Computed values

| compound | symmetry | theory | result |
|---|---|---|---|
| LaAgMo2O8 | I-4 | r2SCAN shifted to the HSE06 gap | onset of direct absorption at 1 per μm 4.07 eV; calculated onset above band gap 0.06 eV; onset of direct absorption at 10 per μm 4.39 eV; direct absorption at 589 nm 0.00 per μm; efficiency of an ideal solar cell 0.5 μm thick by direct absorption 0.0 % |
| GaAuSr | Imm2, #44 | DFT (r2SCAN) | absorption of a small sphere in water (400 to 700 nm) 21 μm²/μm³; absorption of a small sphere in water (700 to 1350 nm) 5.0 μm²/μm³ |
| SrMgCu2Zn2 | P-3m1 | DFT (r2SCAN) | quadrupole coupling size (Mg) 5.14 MHz; highest NQR line (Mg) 1.54 MHz; field gradient Vzz (Cu) 2.22 ×10²¹ V/m²; field gradient's asymmetry (Cu) 0.00; quadrupole coupling size (Cu) 11.8 MHz; highest NQR line (Cu) 5.91 MHz |
| FeV2O4 | C2/c | r2SCAN+U | effective density of valence states at 300 K 2.4e+20 per cm³; distance to the next valence band of its spin 0.00 eV; distance to the valence top of the other spin 1.69 eV |
| C20H16Cl2N2O4Zn2 | P-1, #2 | r2SCAN+rVV10 | electrons per atom (filled shells, N 2p) 3.7; band centre from the valence band top (filled shells, N 2p) -4.05 eV; electrons per atom (filled shells, H 1s) 0.7; band centre from the valence band top (filled shells, H 1s) -4.86 eV; electrons per atom (filled shells, Zn 3d) 10; band centre from the valence band top (filled shells, Zn 3d) -4.16 eV |
| In4RhNiSr2 | Amm2, #38 | DFT (r2SCAN) | plasma frequency 4.08 eV; rms Fermi velocity 5.67 ×10⁵ m/s; resistivity times mean free path 17.7 ×10⁻¹⁶ Ω m²; lowest plasma frequency 3.39 eV; highest plasma frequency 4.40 eV; resistivity times mean free path along best axis 14.8 ×10⁻¹⁶ Ω m² |
| Ga2CuTe4 | P-42m, #111 | r2SCAN+rVV10 | nearest neighbours (Cu–Te) 2.56 Å; nearest neighbours (Ga–Te) 2.62 Å |
| AgCuIn10S16 | P-4m2 | DFT (r2SCAN) | electrons per atom (filled shells, In 5p) 1.5; electrons per atom (filled shells, S 3p) 4.7; band centre from the valence band top (filled shells, S 3p) -2.96 eV |
| CoMg2Y | Cmcm, #63 | DFT (r2SCAN) | electrons per atom (filled shells, Y 4d) 2.6; band centre from the Fermi level (filled shells, Y 4d) -1.57 eV; electrons per atom (filled shells, Co 3d) 8.0; band centre from the Fermi level (filled shells, Co 3d) -1.89 eV |
| Sn12Au4Ba | Im-3, #204 | DFT (r2SCAN) | states at the Fermi level per eV per atom of its element (Ba 5d) 0.17; states at the Fermi level per eV per atom of its element (Au 5d) 0.029; states at the Fermi level per eV per atom of its element (Sn 5s) 0.029; states at the Fermi level per eV per atom of its element (Sn 5p) 0.38 |
| HfGaAl | Imma | DFT (r2SCAN) | nearest neighbours (Ga–Al) 2.61 Å; nearest neighbours (Ga–Ga) 2.61 Å; nearest neighbours (Hf–Al) 3.03 Å |
| IrBa3Cl2 | C2/m, #12 | r2SCAN+rVV10 | unscreened plasma energy of free electrons 1.17 eV; least unscreened plasma energy over polarisations 1.05 eV; lowest plasmon 10.17 eV; sunlight absorbed by an opaque piece 74 %; daylight through a 10 nm film 55 %; width of hyperbolic range 0.06 eV |
| ZnPtRuSc | Pmmm, #47 | DFT (r2SCAN) | states at the Fermi level per eV per atom of its element (Sc 3d) 0.25; states at the Fermi level per eV per atom of its element (Ru 4d) 0.69; states at the Fermi level per eV per atom of its element (Pt 5d) 0.15; states at the Fermi level per eV per atom of its element (Zn 3d) 0.018 |
| Al2RhHf | Cmcm, #63 | DFT (r2SCAN) | colour CIELAB (L*) 77; colour CIELAB (a*) -1; colour CIELAB (b*) 7; colour CIELAB (C*) 7 |
| Y5Ca3Se8 | R-3m, #166 | DFT (r2SCAN) | bulk modulus 71 GPa |
| FrTl2F7 | Cmmm | DFT (r2SCAN) | hole mass (along a) 4.5 m_e; hole mass (along b) 5.5 m_e; hole mass (along c) 7.4 m_e |